Simulation summary

| compound | symmetry | case | theory | remark | result |
|---|---|---|---|---|---|
| fourth transition state in the aqueous cleavage of the Si-O bond of SiF3-OSi(CH3)3 (a cluster model of a silylated oxide or low-k film) by acid hydrolysis with H3O⁺ | - | 3 further explicit waters, etchant at 1 mol/L, associative path; at this point: Si-O breaks | B3LYP-D4/C-PCM | the vibrations don't confirm a saddle | Si(central)–O(leaving) bond length 2.466 Å; imag. freq. (abs. value) 23 cm-1 |
| bare (110) face of tungsten | - | reaction HfCp(NMe2)3 → Hf(C5H5)(NMe2)2* + NMe2* (HfCp(NMe2)3 = (cyclopentadienyl)tris(dimethylamido)hafnium) at a full inhibitor layer of pyrrole (bound by pyrrole → C4H4N* + ½ H2; 4.7 per nm²), 1.48 nm² cell, gas at 10 Pa | transition-state theory on optB88-vdW//r2SCAN+rVV10 | not checked against measurements; a structure isn't fully relaxed; from a constrained structure, not a true saddle; with estimated vibrations | log10[k(250 °C)/s⁻¹] for the adsorbed precursor state reacting -41.6 |
| atomic F adsorbed on Si-terminated C49-TiSi2(021) (axes a < c < b) | - | - | detailed balance with unit sticking on rev-vdW-DF2 | this method missed its lab check on binding energies | log10 of the desorption rate constant in s⁻¹ at 200 °C -40.4; log10 of the desorption rate constant in s⁻¹ at 300 °C -30.8; log10 of the desorption rate constant in s⁻¹ at 400 °C -24.0 |
| cubic TiN | Fm3̄m | molybdenum diffusion via vacancies, on Ti's site, paired with a vacancy of Ti | HSE06 on r2SCAN geometries | not checked against measurements; a hybrid on so coarse a k-mesh is unreliable in a metal; activation energies built on it missed their lab check | 3D migration barrier 4.28 eV; highest transition-state energy among the impurity hops, referenced to the ground-state impurity–vacancy complex 4.28 eV |
| non-crystalline InGaZnO₄ carrying 6.9 OH per nm² of surface | - | surface Ga atom (bonded to 4 O, and to N of the adsorbate; 0.8 Å below the adsorbate-free surface's top heavy atom) beside reacted Sn(NMe2)4 (turned into C8H25N4Sn (with H from the slab, on Ga and O)), coverage 0.86 per nm² | PBEsol ΔSCF on r2SCAN+rVV10 geometries | its lab check passed, but had no case like this; one small patch, and a learned potential made the glass; the surface is metastable, as it has a lower form; its calibration, in a metal, may not carry over; other products may be lower | EB(Ga 2p3/2) (adsorbate-free surface E_vac = 0, calibrated to one experimental line) 1121.84 eV |
| a 5-layer stack of BN in Ab Ca Bc Cb Ba stacking | - | sites lettered from the bottom, anions in capitals | optB86b-vdW | not checked against measurements | interlayer distance between the facing atomic planes of layers 1 and 2 from the bottom 3.258 Å; interlayer distance between the facing atomic planes of layers 2 and 3 from the bottom 3.247 Å; interlayer distance between the facing atomic planes of layers 3 and 4 from the bottom 3.259 Å; interlayer distance between the facing atomic planes of layers 4 and 5 from the bottom 3.255 Å |
| alpha-quartz SiO₂ | P3₂21 | oxygen-site vacancy, net spin 1 μB at charge +1 and 0 μB at charge 0, in a metastable form at charge +1 | r2SCAN meta-GGA | one charge is never the lowest (negative U); such barriers missed their lab check, and real ones can be far lower | classical barrier for electron capture at charge state +1 (configuration-coordinate diagram) 1.67 eV |
| Sn-alloyed anatase TiO₂ with 1 Sn on the Ti sublattice per 8 formula units | - | (001) film at 0% biaxial strain, space group P-42m | r2SCAN+rVV10 | not checked against measurements | O contribution to the valence band maximum 0.97; CBM Ti fraction 0.98 |
| Cl in place of Ru at the RuAl(110) / TiN(111) (N-terminated) coincidence interface | - | substituting for Ru 0.9 Å from the interface plane, one solute atom per 1.64 nm², matched at 13:21 surface cells, rotated by 11.3°, TiN strained by 1.7% and -1.2% | r2SCAN meta-GGA | not checked against measurements; an idealized interface, with no sites tried inside the TiN | segregation energy from substitutional solution in the RuAl bulk (negative when the solute is bound) -1.44 eV |
| the gas-phase abstraction Ni(tmeda)Cl2 + OH → Ni(CH3N(CH3)CH2CHN(CH3)CH3)Cl2 + H2O | - | tmeda: tetramethylethylenediamine | transition-state theory with Eckart tunneling on ωB97M-V//ωB97X-D3(BJ) | not checked against measurements; spin-contaminated | log₁₀[k∞(100 °C)/(cm³ molec⁻¹ s⁻¹)] -20.0; log₁₀[k∞(200 °C)/(cm³ molec⁻¹ s⁻¹)] -18.8; log₁₀[k∞(300 °C)/(cm³ molec⁻¹ s⁻¹)] -17.9; log₁₀[k∞(400 °C)/(cm³ molec⁻¹ s⁻¹)] -17.2 |
| Ga₂O₃ with an amorphous structure | - | O atom (bonded to 3 Ga; 3.82 Å from the defect) at interstitial H (charge +1; as a hydroxyl; nearest metals Ga at 2.4 Å, Ga at 2.5 Å, Ga at 2.6 Å, Ga at 2.6 Å and Ga at 2.7 Å) | LAK on r2SCAN geometries | such values missed their lab check; a learned potential made the glass | electric quadrupole coupling constant C_Q of the O-17 nucleus 4.86 MHz |
| hydroxylated m-ZrO₂(1̄11) slab carrying 4.5 bridging OH per nm² | - | (cyclopentadienyl)trimethoxohafnium adsorbed, 1.33 nm² cell, gas at 10 Pa | transition-state theory on HSE06-D3(BJ)//r2SCAN+rVV10 | not checked against measurements; includes a rearrangement of the surface | log10 θeq of the intact molecule at 250 °C, neglecting reactions 0.0 |
| the gas-phase dissociative electron attachment e⁻ + RhCl(PF3)2 → Rh(PF3)2⁻ + Cl | - | - | PBE0-D3(BJ)//ωB97X-D3(BJ) | not checked against measurements | reaction threshold energy from thermochemistry at 0 K 1.22 eV |
| pseudomorphic Ti overlayer on clean cubic TaN(100) | - | - | RPBE | the same calculation in r2SCAN+rVV10 missed its lab check on wetting; includes a change of the substrate itself; a soft, vacancy-free slab, unlike the real crystal; the slab's layers can slide, which moves energies by 0.2 eV | energy per atom to add ML 3, referenced to strain-free bulk metal 0.15 eV |
| cleavage of the BF(NH₂)–F bond in gas-phase BF₂(NH₂) | - | - | r2SCAN-D4//ωB97X-D3(BJ) | not checked against measurements | bond strength (BDE, 0 K) 7.12 eV |
| aqueous Si-Si bond oxidation by H₂O₂ with added HF in the Si(SiH₃)₂(OH)-SiH₃ cluster used to model silicon | - | 3 further explicit waters, etchant at 1 mol/L, its parts already together, one-step oxidation | ωB97M-V/SMD//B3LYP-D4 | this method missed its lab check | electronic energy of the entrance-channel complex relative to the separated-reactant asymptote -29.0 kJ mol⁻¹; electronic energy of the transition state relative to the separated reactants (2 Si-O bonds form, Si-Si breaks, O-O breaks and 3 H transfers) 45.1 kJ/mol; ΔE_elec of the product complex vs. separated reactants -561.3 kJ mol⁻¹ |
| silicon (100) surface, initially bare with p(2×2) buckled dimers, with 6.8 × 10¹⁴ Br atoms/cm² adsorbed | - | 1.18 nm² cell | r2SCAN+rVV10 | this method missed its lab check on level shifts | highest occupied energy level of the slab with respect to vacuum -5.92 eV; LUMO energy of the slab with respect to the vacuum level -4.66 eV |
| the gas-phase ligand exchange SiH2Cl2 + AlH3 → SiH3Cl + AlH2Cl | - | - | transition-state theory with Eckart tunneling on ωB97M-V//ωB97X-D3(BJ) | not checked against measurements; overstated, as the saddle lies below the reactants | log10 of the ratio of reaction rate to collision rate at 100 °C in the high-pressure limit -4.7; log10 of the ratio of reaction rate to collision rate at 200 °C in the high-pressure limit -4.6; log10 of the ratio of reaction rate to collision rate at 300 °C in the high-pressure limit -4.5; log10 of the ratio of reaction rate to collision rate at 400 °C in the high-pressure limit -4.4 |
| isolated neutral He–Ag atom pair | - | lowest electronic state found, relative to the separate atoms | scalar-relativistic ωB97M-V | not checked against measurements | pair interaction energy at an interatomic distance of 0.7 Å 71.11 eV; pair interaction energy at an interatomic distance of 0.8 Å 44.26 eV; pair interaction energy at an interatomic distance of 0.9 Å 28.00 eV; pair interaction energy at an interatomic distance of 1 Å 17.82 eV; pair interaction energy at an interatomic distance of 1.1 Å 11.40 eV; pair interaction energy at an interatomic distance of 1.2 Å 7.356 eV |
| gas-phase reaction H2O → OH + H | - | - | ωB97M-V//PBE0-D3(BJ) | not checked against measurements | molar enthalpy of reaction at 298 K 491.3 kJ mol⁻¹ |
| sapphire (Al₂O₃) | - | pair made of an aluminum-site vacancy and germanium at the aluminum position, charge +1, spin 3/2, about C3 symmetry, nucleus: Al with 6 O at 1.79 to 2.04 Å, 1.94 Å from the atom with the most spin, mean of 3 alike | PBEsol on HSE06 geometries | a state with opposed spins is lower; the ground state is unsure | Voronoi atomic spin population ρ -0.005 electrons |
| bare (0001) face of ruthenium | - | reaction Hf(NMe2)4 → C8H23HfN4* + H* (by C-H scission; Hf(NMe2)4 = tetrakis(dimethylamido)hafnium) at a full inhibitor layer of 3-hexyne (bound by hexyne → C6H9* + ½ H2; 3.2 per nm²), less one molecule per cell,, 1.57 nm² cell, gas at 10 Pa | transition-state theory on r2SCAN+rVV10 | not checked against measurements; assumes that the H is carried off; with estimated vibrations | log10 of net reaction events per site per second at 150 °C, disregarding competing reactions -7.9; log10 of net reaction events per site per second at 250 °C, disregarding competing reactions -7.7; log10 of net reaction events per site per second at 350 °C, disregarding competing reactions -7.5 |
| chlorine on the Al sublattice at the Σ3 (112)[11̄0] symmetric tilt grain boundary in NiAl with the CsCl structure | - | 1.24 solute atoms per nm² | r2SCAN + Landauer transport | this method missed its lab check on pure metals' clean boundaries; may not be converged | change in specific resistance relative to the clean grain boundary 0.151 fΩ m²; Sharvin-corrected specific resistance 0.442 fΩ m²; mean reflection coefficient for electrons 31.6 %; Landauer conductance per unit cross-sectional area 0.7158 ×10¹⁵ S/m² |
| non-crystalline In–Ga–Zn oxide with [In]:[Ga]:[Zn] = 5:1:3 | - | Zn atom (bonded to 5 O; 3.30 Å from the defect) at interstitial H (charge +1; as a hydroxyl; nearest metals Zn at 2.3 Å, In at 2.6 Å, In at 2.7 Å, In at 2.7 Å and Zn at 3.0 Å) | LAK on r2SCAN geometries | such values missed their lab check; a learned potential made the glass | ⁶⁷Zn quadrupolar coupling constant C_Q 17.1 MHz |
| gas-phase W(CO)₃(N₂) fragmentation yielding W(CO)₂(N₂) and CO | - | - | B2GP-PLYP-D3(BJ)//ωB97X-D3(BJ) | not checked against measurements | bond strength (BDE, 0 K) 2.54 eV |
| iridium deposition via IrH(PF₃)₄(g) + 1/6 CH₃CH(CH₃)OH(g) → Ir(s) + 4 PF₃(g) + 1/2 CH₄(g) + 1/6 H₂O(g) | - | - | r2SCAN+rVV10//rev-vdW-DF2 | this method missed its lab check, putting depositions too far uphill | electronic energy change of the reaction, ΔE 2.65 eV; Gibbs free energy of reaction at 200 °C and 1 bar partial pressure of each gas -0.21 eV; Gibbs free energy of reaction at 300 °C and 1 bar partial pressure of each gas -0.76 eV; Gibbs free energy of reaction at 400 °C and 1 bar partial pressure of each gas -1.29 eV |
| TeF₄⁻ formation by electron attachment to gas-phase TeF₅ with loss of a neutral fluorine atom | - | - | ωB97M-V//ωB97X-D3(BJ) | not checked against measurements | reaction threshold energy from thermochemistry at 0 K -0.41 eV |
| triclinic HfZrO₄ | P1̄ | lanthanum at the zirconium position, an ordered alloy | r2SCAN with HSE06 band edges | this method missed its lab check | most positive stable charge 1 e; q_min (lowest stable charge state) -1 e |
| oxygen interstitial (O_i) in a-In-Ga-Zn-O with In:Ga:Zn = 4:1:1 | - | at a site where it rests at charge 0 as a peroxide ion, with O bonded to In at 2.16 Å, In at 2.18 Å, and O bonded to Zn at 2.07 Å, In at 2.32 Å, In at 2.40 Å | r2SCAN meta-GGA | a learned potential made the glass; not checked against measurements, and a related check on crystals missed; a single hole may be bound too weakly; one site in one model | transition level ε(1-/0) measured down from the CBM 0.56 eV; transition level ε(2-/1-) measured down from the CBM 1.02 eV; transition level ε(1-/0) measured from the VBM 0.78 eV; transition level ε(2-/1-) measured from the VBM 0.32 eV |
| isolated neutral O–Pd atom pair | - | lowest electronic state found, classical scattering by the repulsive part of the potential, by centre-of-mass energy | scalar-relativistic ωB97M-V | not checked against measurements | elastic momentum-transfer cross section Qm at 100 eV 2.63 Å²; elastic momentum-transfer cross section Qm at 300 eV 1.59 Å²; elastic momentum-transfer cross section Qm at 1000 eV 0.827 Å²; elastic momentum-transfer cross section Qm at 3000 eV 0.379 Å² |
| thermal ALD of CuAl2 on Al-terminated θ-CuAl2(001) from Cu(dmap)2, then Al(N(CH3)2)3, then H2 | - | doses: 10 Pa for 2 s then 100 Pa for 10 s then 100 Pa for 10 s, with 5 s purges, dmap: 1-dimethylamino-2-propoxide | a mean-field microkinetic model on rev-vdW-DF2 (worse than guessing on published processes) | this model missed its lab check; the precursor already loosens a ligand as it lands; the model has no sink for the precursor's carbon, so any that stays limits growth; saturation is unsure, as dense layers rebuild the surface; no growth of CuAl2, with solid C favoured; that may be false, as this functional puts deposition too far uphill; not yet steady | net Al GPC at 100 °C 0.00 atoms/nm²; net Cu GPC at 100 °C 0.013 atoms/nm²; net Al GPC at 200 °C 0.00 atoms/nm²; net Cu GPC at 200 °C 0.038 atoms/nm² |
| zinc-blende AlAs | F4̄3m | hydrogen in an interstitial position, charge -1, C2v symmetry | r2SCAN meta-GGA | the cell may be too small | H–Al separation averaged over 2 neighbours of the defect's hydrogen atom (64-site supercell, single-k-point sampling) 1.852 Å; total magnetic moment (spin contribution) 0 μB |